Computed values

| formula | symmetry | case | functional | remark | result |
|---|---|---|---|---|---|
| Si(111) with one H bonded to every outermost Si atom | - | etch step (*Si)SiH2F + HF(g) → *SiH + SiH2F2(g) (HF breaking the last Si-Si back bond), 1.15 nm² slab cell | HSE06-D3(BJ)//r2SCAN+rVV10 | r2SCAN+rVV10 missed its lab check on barriers | activation barrier (from the adsorbed state) 1.55 eV; transition-state energy (relative to the separated reactants) 1.27 eV; reverse barrier (from the adsorbed products) 2.46 eV |
| a-InGaZnO₄ model prepared by cooling at 3 K/ps | - | O atom (bonded to 2 In and 1 Ga; 3.78 Å from the defect) at an O vacancy (charge 0; the missing O was bonded to 1 Ga and 3 Zn; nearest metals Ga at 1.6 Å, Zn at 1.8 Å, Zn at 1.8 Å, Zn at 3.1 Å and Ga at 3.4 Å) | HSE06 on r2SCAN geometries | such values missed their lab check; a learned potential made the glass | quadrupole coupling C_Q of ¹⁷O 5.76 MHz |
| reaction Me-amd* → CH3CNCH3* + CH3N* on Al-terminated RuAl(100) | - | Me-amd: N,N'-dimethylacetamidinate | r2SCAN+rVV10//rev-vdW-DF2 | the same calculation in rev-vdW-DF2 missed its lab check | activation barrier from the adsorbed reactant 1.43 eV |
| gas-phase unimolecular decomposition of the SnCl₃Br cation to SnCl₃ + Br⁺ | - | - | ωB97M-V//ωB97X-D3(BJ) | not checked against measurements | dissociation energy at 0 K 3.85 eV |
| Ge_Mo point defect in suspended monolayer 2H-MoSe₂ | - | - | HSE06 | such values missed their lab check | transition level above valence band (+1/0) 0.26 eV; transition level below conduction band (+1/0) 1.72 eV; transition level relative to the vacuum level (+1/0) -5.47 eV; transition level above valence band (0/-1) 1.00 eV; transition level below conduction band (0/-1) 0.97 eV; transition level relative to the vacuum level (0/-1) -4.72 eV |
| 4H-SiC | P63mc | Cr on Si's site, on the quasi-cubic site of Si, net spin 2 μB at charge 0 and 3 μB at charge -1 | HSE06 | such values missed their lab check | relaxation energy (charge 0, from the geometry of charge -1) 0.40 eV; Huang Rhys factor (charge 0, from the geometry of charge -1) 5.2; effective phonon energy (charge 0, along the 0/-1 configuration coordinate) 70 meV; relaxation energy (charge -1, from the geometry of charge 0) 0.40 eV; Huang Rhys factor (charge -1, from the geometry of charge 0) 5.3; effective phonon energy (charge -1, along the 0/-1 configuration coordinate) 68 meV |
| gas-phase dissociative ionization e⁻ + GeH2(OMe)2 → GeH2(OMe)⁺ + OCH3 + 2 e⁻ | - | - | B2GP-PLYP-D3(BJ)//ωB97X-D3(BJ) | not checked against measurements | thermochemical threshold energy at 0 K 11.13 eV |
| cubic GaAs | F4̄3m, no. 216 | Cu_Ga at the As core of the 30° Shockley partial dislocation, Burgers vector 1/6⟨112⟩, line along ⟨110⟩, glide plane (111), core structure: glide set, with its core atoms paired along the line, one defect per 16.0 Å of line | HSE06 on r2SCAN geometries | not checked against measurements | most stable charge state (at the core, Fermi level at mid-gap) -2 e; most stable charge state (in the bulk, Fermi level at mid-gap) -2 e; transition level above the bulk valence band (0/-1, in the bulk) 0.12 eV; transition level above the bulk valence band (-1/-2, in the bulk) 0.49 eV |
| aqueous cleavage of the Ga-O bond of Ga(OH)2(H2O)-OSn(OH)3 (a cluster model of an oxide of In, Ga, Zn or Sn, such as IGZO or ITO) by H2O2 (keeping its O-O bond) | - | microsolvated by 3 extra waters, 1 mol/L etchant, metal binds the entering ligand first | ωB97M-V/SMD//B3LYP-D4 | this method missed its lab check; the metal has fewer neighbors than in many solids, so may react far more easily than its film; the metal may hold too few waters; ωB97M-V's barriers on metals are below measured ones; forms with a further bridge, which can be much lower, were left out | gas-phase electronic part of the Gibbs energy barrier at 25 °C 79.6 kJ/mol; continuum solvation part of the Gibbs energy barrier at 25 °C -20.7 kJ/mol; zero-point part of the Gibbs energy barrier at 25 °C -0.8 kJ/mol; thermal enthalpy part of the Gibbs energy barrier at 25 °C -1.5 kJ/mol; entropic (-TΔS) part of the Gibbs energy barrier at 25 °C 2.7 kJ/mol |
| bare tetragonal W2N(001), of the β-Mo2N type | - | RuO4 adsorbed, in-plane cell area 1.46 nm² | RPBE//r2SCAN+rVV10 | not checked against measurements; its electronic state is in doubt; the slab has a lower form | molecular adsorption energy (negative if bound) -8.48 eV |
| bare molybdenum(110) | - | reaction C2H5S* → C2H4 + SH* at a full inhibitor layer of diethyl sulfide (bound by Et2S → C2H5S* + C2H5*; 2.6 per nm²), in-plane cell area 1.54 nm² | r2SCAN+rVV10 | this method missed its lab check on layers' densities and losses; a higher saddle may lie on the way; the reference surface relaxed to a lower form; the saddle may be that of another motion | activation barrier 1.46 eV |
| clean (0001) face of Al₂O₃ in the alpha phase | - | surface O atom (bonded to 2 Al, and to C of the adsorbate; 0.3 Å above the adsorbate-free surface's top heavy atom) beside intact adsorbed hexafluoroacetylacetone (enol), surface coverage 0.73 nm⁻² | r2SCAN on r2SCAN+rVV10 geometries | at best metastable, as a reacted form is lower; a bond of the surface opens | Bader charge of O (ground state) -1.36 e; Bader charge of O (with the core hole, counting its charge) -0.81 e |